Calculated properties

Crystal; Space group; Theory; Theoretical band gap [eV]
triclinic C12H15ClO3; P-1, triclinic; HSE06 hybrid DFT; 4.0
hexagonal Y4N3S; P63/mmc, hexagonal; HSE06 hybrid DFT; 0.0
trigonal CsInBiH; P3m1, trigonal; HSE06 hybrid DFT; 0.5
NiPt2S4; Fd-3m; HSE06 hybrid DFT; 0.5
tetragonal CaIr2Si2; I4/mmm, tetragonal; HSE06 hybrid DFT; 0.0
monoclinic Ba2Sr2CaTi5O15; Pm, monoclinic; HSE06 hybrid DFT; 3.4
tetragonal Ag2InAlTe4; I-4, tetragonal; GW (G0W0@r2SCAN); 1.6
Rb2PtBr3Cl; Amm2; HSE06 hybrid DFT; 3.0
monoclinic Na2ZrSe3; C2/m, monoclinic; HSE06 hybrid DFT; 2.1
half-Heusler ScPdBi; -; HSE06 hybrid DFT; 0.3
Mn2Se2S; R-3m; HSE06 hybrid DFT; 0.0
rhombohedral RbNaAt2; R-3m, rhombohedral; HSE06 hybrid DFT; 3.6
hexagonal ScNi2Sn; P63/mmc, hexagonal; r2SCAN meta-GGA; 0.0
orthorhombic LiBaLaTe3; Cmcm, orthorhombic; r2SCAN+rVV10; 1.5
orthorhombic YCr2S4; Imma, orthorhombic; HSE06 hybrid DFT; 1.7
BaSrBiMgO6; F-43m; HSE06 hybrid DFT; 0.0
orthorhombic GdAuO3; Pbcm, orthorhombic; HSE06 hybrid DFT; 3.7
rhombohedral Ba3Pt8In; R3m, rhombohedral; r2SCAN meta-GGA; 0.0
rhombohedral IrTe2Cl; R3m, rhombohedral; HSE06 hybrid DFT; 1.1
monoclinic Tl2CuUBr8; P2/m, monoclinic; HSE06 hybrid DFT; 1.3
cubic PbCrO3; Pm-3m, cubic; HSE06 hybrid DFT; 0.0
Sr2LaNpO6; P21/c; r2SCAN meta-GGA; 1.2
orthorhombic Sc4BCl6; Pbam, orthorhombic; HSE06 hybrid DFT; 0.0
hexagonal Sc6RhSe2; P-62m, hexagonal; r2SCAN meta-GGA; 0.0
trigonal GdCrSeO6; P-31c, trigonal; HSE06 hybrid DFT; 3.8
rhombohedral Sr3Os2O9; R-3m, rhombohedral; HSE06 hybrid DFT; 0.0
CmTaO4; P2/c; HSE06 hybrid DFT; 5.2
rhombohedral Zr4TiTe8; R-3m, rhombohedral; HSE06 hybrid DFT; 0.0
orthorhombic Y4PdSi3; Pmm2, orthorhombic; HSE06 hybrid DFT; 0.0
Ag6OF4; Cc; HSE06 hybrid DFT; 1.1
Ra2Mn3Bi2O2; I4/mmm; HSE06 hybrid DFT; 0.9
monoclinic Be2CoBr6; C2/c, monoclinic; r2SCAN+U+rVV10; 3.0